Computed values

[r2SCAN+rVV10] C20H30Cl2O2P2Pt (space group P-1): shear modulus = 5.2 GPa, Young's modulus = 13.4 GPa, Poisson ratio = 0.29, density = 1.94 g/cm³, hydrostatic bulk modulus = 9.9 GPa, universal anisotropy index = 3.0
[r2SCAN+rVV10] Au2TiTe3 (space group C2/m): shear modulus = 20.7 GPa, Young's modulus = 54.7 GPa, Poisson ratio = 0.32, density = 8.94 g/cm³, hydrostatic bulk modulus = 49.2 GPa, universal anisotropy index = 0.92
[DFT-r2SCAN] monoclinic copper(II) fluoride: shear modulus = 30.5 GPa, Young's modulus = 81.7 GPa, Poisson ratio = 0.34, density = 4.90 g/cm³, hydrostatic bulk modulus = 80.2 GPa, universal anisotropy index = 2.5; vs observed: density 4.85 g/cm³
[DFT-r2SCAN] SrCaPd2 (space group Amm2): shear modulus = 21.3 GPa, Young's modulus = 55.4 GPa, Poisson ratio = 0.30, density = 5.61 g/cm³, hydrostatic bulk modulus = 46.4 GPa, universal anisotropy index = 0.34
[DFT-r2SCAN] Y2Au4Ga3Al (space group P-4m2): shear modulus = 31.4 GPa, Young's modulus = 86.2 GPa, Poisson ratio = 0.37, density = 10.2 g/cm³, hydrostatic bulk modulus = 112 GPa, universal anisotropy index = 0.37
[DFT-r2SCAN] MgCu2-type ScFe2: shear modulus = 65.3 GPa, Young's modulus = 164 GPa, Poisson ratio = 0.26, density = 5.96 g/cm³, hydrostatic bulk modulus = 113 GPa, universal anisotropy index = 0.20
[DFT-r2SCAN] Zr8Si (space group I4/mmm): shear modulus = 37.2 GPa, Young's modulus = 99.5 GPa, Poisson ratio = 0.34, density = 6.43 g/cm³, hydrostatic bulk modulus = 101 GPa, universal anisotropy index = 0.65
[DFT-r2SCAN] MgZr2Ir3 (space group P4/mmm): shear modulus = 62.6 GPa, Young's modulus = 167 GPa, Poisson ratio = 0.33, density = 12.8 g/cm³, hydrostatic bulk modulus = 168 GPa, universal anisotropy index = 0.29
[r2SCAN+rVV10] BaGaBi (space group P3m1): shear modulus = 20.3 GPa, Young's modulus = 51.3 GPa, Poisson ratio = 0.27, density = 6.91 g/cm³, hydrostatic bulk modulus = 36.5 GPa, universal anisotropy index = 2.2
[DFT-r2SCAN] LaSc3(BO3)4 (lanthanum scandium borate) (space group C2/c): shear modulus = 51.6 GPa, Young's modulus = 139 GPa, Poisson ratio = 0.35, density = 3.80 g/cm³, hydrostatic bulk modulus = 146 GPa, universal anisotropy index = 1.9; vs observed: density 3.8 g/cm³ (monoclinic, single crystal, undoped)
[DFT-r2SCAN] PdInIrO6 (space group P-31c): shear modulus = 68.0 GPa, Young's modulus = 181 GPa, Poisson ratio = 0.33, density = 8.13 g/cm³, hydrostatic bulk modulus = 167 GPa, universal anisotropy index = 0.37
[DFT-r2SCAN] CaIn4 (space group Imma): shear modulus = 9.4 GPa, Young's modulus = 26.3 GPa, Poisson ratio = 0.40, density = 6.37 g/cm³, hydrostatic bulk modulus = 41.9 GPa, universal anisotropy index = 0.94
[DFT-r2SCAN] WMnIr6 (space group P4/mmm): shear modulus = 211 GPa, Young's modulus = 521 GPa, Poisson ratio = 0.24, density = 20.3 g/cm³, hydrostatic bulk modulus = 330 GPa, universal anisotropy index = 0.38
[DFT-r2SCAN] CaY2Rh3 (space group P4/mmm): shear modulus = 37.7 GPa, Young's modulus = 100 GPa, Poisson ratio = 0.33, density = 7.32 g/cm³, hydrostatic bulk modulus = 96.0 GPa, universal anisotropy index = 0.01
[DFT-r2SCAN] Sr4Ta3O10 (space group I4/mmm): shear modulus = 76.8 GPa, Young's modulus = 200 GPa, Poisson ratio = 0.31, density = 7.51 g/cm³, hydrostatic bulk modulus = 172 GPa, universal anisotropy index = 0.83
[DFT-r2SCAN] La2Ni4CuGe3 (space group P-4m2): shear modulus = 38.1 GPa, Young's modulus = 104 GPa, Poisson ratio = 0.36, density = 7.84 g/cm³, hydrostatic bulk modulus = 121 GPa, universal anisotropy index = 1.1
[DFT-r2SCAN] NiAuSn4 (space group P4/mmm): shear modulus = 14.9 GPa, Young's modulus = 42.3 GPa, Poisson ratio = 0.41, density = 8.88 g/cm³, hydrostatic bulk modulus = 81.4 GPa, universal anisotropy index = 2.5
[DFT-r2SCAN] Zr2NiAu (space group Amm2): shear modulus = 32.6 GPa, Young's modulus = 91.1 GPa, Poisson ratio = 0.40, density = 9.76 g/cm³, hydrostatic bulk modulus = 145 GPa, universal anisotropy index = 8.5
[DFT-r2SCAN] Y6S5 (space group C2/m): shear modulus = 46.0 GPa, Young's modulus = 118 GPa, Poisson ratio = 0.28, density = 4.64 g/cm³, hydrostatic bulk modulus = 88.8 GPa, universal anisotropy index = 0.86
[DFT-r2SCAN] NaYO2 (space group C2/c): shear modulus = 64.5 GPa, Young's modulus = 160 GPa, Poisson ratio = 0.24, density = 4.40 g/cm³, hydrostatic bulk modulus = 95.3 GPa, universal anisotropy index = 0.60
[DFT-r2SCAN] Zr6InGa (space group Pm-3): shear modulus = 54.2 GPa, Young's modulus = 138 GPa, Poisson ratio = 0.27, density = 7.02 g/cm³, hydrostatic bulk modulus = 102 GPa, universal anisotropy index = 0.18
[DFT-r2SCAN] La3Y12Sc (space group P4/mmm): shear modulus = 25.2 GPa, Young's modulus = 61.7 GPa, Poisson ratio = 0.22, density = 4.68 g/cm³, hydrostatic bulk modulus = 37.1 GPa, universal anisotropy index = 1.2
[r2SCAN+rVV10] Cu2ZnGeTe3S (space group Cm): shear modulus = 28.4 GPa, Young's modulus = 74.1 GPa, Poisson ratio = 0.30, density = 5.78 g/cm³, hydrostatic bulk modulus = 62.7 GPa, universal anisotropy index = 0.78
[DFT-r2SCAN] NdCoGe3 (space group I4mm): shear modulus = 57.5 GPa, Young's modulus = 146 GPa, Poisson ratio = 0.27, density = 7.72 g/cm³, hydrostatic bulk modulus = 106 GPa, universal anisotropy index = 0.04
[DFT-r2SCAN] Ba2Sr3Pd (space group Immm): shear modulus = 8.2 GPa, Young's modulus = 20.3 GPa, Poisson ratio = 0.24, density = 3.49 g/cm³, hydrostatic bulk modulus = 12.8 GPa, universal anisotropy index = 0.48
[DFT-r2SCAN] YTi6Sn4 (space group R-3m): shear modulus = 54.5 GPa, Young's modulus = 139 GPa, Poisson ratio = 0.27, density = 6.34 g/cm³, hydrostatic bulk modulus = 100 GPa, universal anisotropy index = 0.74
[r2SCAN+rVV10] SrSn4Se6 (space group P1): shear modulus = 12.6 GPa, Young's modulus = 32.2 GPa, Poisson ratio = 0.27, density = 5.28 g/cm³, hydrostatic bulk modulus = 22.1 GPa, universal anisotropy index = 2.4
[DFT-r2SCAN] ZrPt9Ga2 (space group P4/mmm): shear modulus = 80.3 GPa, Young's modulus = 216 GPa, Poisson ratio = 0.35, density = 17.9 g/cm³, hydrostatic bulk modulus = 237 GPa, universal anisotropy index = 0.21
[DFT-r2SCAN] scheelite-type potassium perrhenate: shear modulus = 13.7 GPa, Young's modulus = 34.9 GPa, Poisson ratio = 0.27, density = 4.73 g/cm³, hydrostatic bulk modulus = 25.4 GPa, universal anisotropy index = 0.30; vs observed: density 4.68 g/cm³ (tetragonal), bulk modulus 18 GPa
[DFT-r2SCAN] Nb2Pd3S8 (space group Pbam): shear modulus = 21.2 GPa, Young's modulus = 50.7 GPa, Poisson ratio = 0.19, density = 4.67 g/cm³, hydrostatic bulk modulus = 23.3 GPa, universal anisotropy index = 2.2
[r2SCAN+rVV10] CdIn2SiAs4 (space group I-42m): shear modulus = 31.1 GPa, Young's modulus = 80.5 GPa, Poisson ratio = 0.29, density = 5.38 g/cm³, hydrostatic bulk modulus = 64.9 GPa, universal anisotropy index = 0.71
[DFT-r2SCAN] MgCdO2 (space group I-42d): shear modulus = 31.8 GPa, Young's modulus = 87.4 GPa, Poisson ratio = 0.37, density = 5.06 g/cm³, hydrostatic bulk modulus = 115 GPa, universal anisotropy index = 2.3